First-principles data

## a-Al2O3 (7.2 OH/nm²), reaction [C5H7O2]* + Ru(EtCp)2 → EtCp* + [C5H7O2]Ru(EtCp)* (Ru(EtCp)2 = bis(ethylcyclopentadienyl)ruthenium) at a full inhibitor layer of acetylacetone (enol) (bound by Hacac + OH* → C5H7O2* + H2O; 3.6 per nm²), less one molecule per cell,, 1.11 nm² periodic slab, gas held at 10 Pa
transition-state theory on rev-vdW-DF2//r²SCAN+rVV10 results
remark: not checked against measurements; from a constrained structure, not a true saddle; one patch of a glass that a learned potential made; the final products' energy is unknown; the slab has a lower form; with estimated vibrations
common logarithm of the net per-site reaction rate in s⁻¹ at 150 °C, competition from other reactions ignored: -69.0
common logarithm of the net per-site reaction rate in s⁻¹ at 250 °C, competition from other reactions ignored: -56.3
common logarithm of the net per-site reaction rate in s⁻¹ at 350 °C, competition from other reactions ignored: -47.7

## amorphous WO3 with 4.1 OH per nm² (a model of tungsten's native oxide), reaction [C4H12NSi]H* + Hf(NMe2)4 → [C4H12NSi]Hf(NMe2)3* + HNMe2 (Hf(NMe2)4 = tetrakis(dimethylamido)hafnium) at a full inhibitor layer of bis(dimethylamino)dimethylsilane (bound by SiMe2(NMe2)2 + 2 H* → SiC4H13N* + C2H7N; 2.0 per nm²), less one molecule per cell,, 1.46 nm² cell, gas at 10 Pa
transition-state theory on r²SCAN+rVV10 results
remark: not checked against measurements; one patch of a glass that a learned potential made; with estimated vibrations
common logarithm of the net per-site reaction rate in s⁻¹ at 150 °C, competition from other reactions ignored: -3.3
common logarithm of the net per-site reaction rate in s⁻¹ at 250 °C, competition from other reactions ignored: -3.4
common logarithm of the net per-site reaction rate in s⁻¹ at 350 °C, competition from other reactions ignored: -3.5

## a-SiO2 (4.1 OH/nm²), reaction C11H19O2* + H2 → Hthd + H* at a full inhibitor layer of 2,2,6,6-tetramethyl-3,5-heptanedione (enol) (bound by Hthd + OH* → C11H19O2* + H2O; 1.4 per nm²), 1.45 nm² periodic slab, gas held at 10 Pa
transition-state theory on rev-vdW-DF2//r²SCAN+rVV10 results
remark: r2SCAN+rVV10 missed its lab check on layers' densities and losses; one patch of a glass that a learned potential made; the loss may only thin the layer; the reference surface relaxed to a lower form; the slab has a lower form
common logarithm of the net per-site reaction rate in s⁻¹ at 150 °C, competition from other reactions ignored: -20.1
common logarithm of the net per-site reaction rate in s⁻¹ at 250 °C, competition from other reactions ignored: -15.8
common logarithm of the net per-site reaction rate in s⁻¹ at 350 °C, competition from other reactions ignored: -12.9
common logarithm of the net per-site reaction rate in s⁻¹ at 450 °C, competition from other reactions ignored: -10.8

## hydroxylated m-ZrO2(-111) with 4.5 bridging OH/nm², reaction Ru(tmm)(CO)3 → Ru(tmm)(CO)2* + CO (Ru(tmm)(CO)3 = tricarbonyl(trimethylenemethane)ruthenium) at a full inhibitor layer of acetic acid (bound by AcOH + OH* → C2H3O2* + H2O; 4.5 per nm²), 1.33 nm² periodic slab, gas held at 10 Pa
transition-state theory on HSE06-D3(BJ)//r²SCAN+rVV10 results
remark: not checked against measurements; from a constrained structure, not a true saddle; the final products' energy is unknown; with estimated vibrations
common logarithm of the net per-site reaction rate in s⁻¹ at 150 °C, competition from other reactions ignored: -35.8
common logarithm of the net per-site reaction rate in s⁻¹ at 250 °C, competition from other reactions ignored: -29.1
common logarithm of the net per-site reaction rate in s⁻¹ at 350 °C, competition from other reactions ignored: -24.5

## bare Cu(111) slab, reaction HfCp(NMe2)3 → C11H22HfN3* + H* (by C-H scission; HfCp(NMe2)3 = (cyclopentadienyl)tris(dimethylamido)hafnium) at a full inhibitor layer of pyrrole (bound by pyrrole → C4H4N* + ½ H2; 4.0 per nm²), 1.48 nm² periodic slab, gas held at 10 Pa
transition-state theory on optB88-vdW//r²SCAN+rVV10 results
remark: not checked against measurements; a product has no bond to the surface, and might desorb; an unconfirmed saddle; assumes that the H is carried off; the inhibitors move aside, over an unknown barrier; with estimated vibrations
common logarithm of the net per-site reaction rate in s⁻¹ at 150 °C, competition from other reactions ignored: -0.9
common logarithm of the net per-site reaction rate in s⁻¹ at 250 °C, competition from other reactions ignored: -1.2
common logarithm of the net per-site reaction rate in s⁻¹ at 350 °C, competition from other reactions ignored: -1.4

## bare Ru(0001) slab, reaction HfCp(NMe2)3 → Hf(C5H5)(NMe2)2* + NMe2* (HfCp(NMe2)3 = (cyclopentadienyl)tris(dimethylamido)hafnium) at a full inhibitor layer of iodoethane (bound by EtI → C2H4* + I* + ½ H2; 2.5 per nm²), 1.57 nm² periodic slab, gas held at 10 Pa
transition-state theory on rev-vdW-DF2//r²SCAN+rVV10 results
remark: not checked against measurements; from a constrained structure, not a true saddle; the final products' energy is unknown; the inhibitors move aside, over an unknown barrier; with estimated vibrations
common logarithm of the net per-site reaction rate in s⁻¹ at 150 °C, competition from other reactions ignored: -29.5
common logarithm of the net per-site reaction rate in s⁻¹ at 250 °C, competition from other reactions ignored: -25.2
common logarithm of the net per-site reaction rate in s⁻¹ at 350 °C, competition from other reactions ignored: -22.3

## amorphous HfO2 with 6.7 OH per nm², reaction O-H* + Ru(EtCp)2 → O-Ru(EtCp)* + EtCpH (Ru(EtCp)2 = bis(ethylcyclopentadienyl)ruthenium) at a full inhibitor layer of acetylacetone (enol) (bound by Hacac + OH* → C5H7O2* + H2O; 3.3 per nm²), less one molecule per cell,, 1.19 nm² cell, gas at 10 Pa
transition-state theory on optB88-vdW//r²SCAN+rVV10 results
remark: not checked against measurements; a higher saddle may lie on the way; crowded by its periodic images; from a constrained structure, not a true saddle; one patch of a glass that a learned potential made; the separated products may be too high; with estimated vibrations
common logarithm of the net per-site reaction rate in s⁻¹ at 150 °C, competition from other reactions ignored: -26.8
common logarithm of the net per-site reaction rate in s⁻¹ at 250 °C, competition from other reactions ignored: -22.0
common logarithm of the net per-site reaction rate in s⁻¹ at 350 °C, competition from other reactions ignored: -18.8

## amorphous Si3N4 with 4.3 NH2 and 4.3 NH per nm², reaction N-H* + HfCl4 → N-HfCl3* + HCl at a full inhibitor layer of benzotriazole (bound by benzotriazole + NH2* → C6H4N3* + NH3; 3.4 per nm²), 1.16 nm² cell, gas at 10 Pa
transition-state theory on r²SCAN+rVV10 results
remark: not checked against measurements; from a constrained structure, not a true saddle; its edge-sharing tetrahedra may be unusually reactive; one patch of a glass that a learned potential made; the slab has a lower form; with estimated vibrations
common logarithm of the net per-site reaction rate in s⁻¹ at 150 °C, competition from other reactions ignored: -17.0
common logarithm of the net per-site reaction rate in s⁻¹ at 250 °C, competition from other reactions ignored: -14.1
common logarithm of the net per-site reaction rate in s⁻¹ at 350 °C, competition from other reactions ignored: -12.2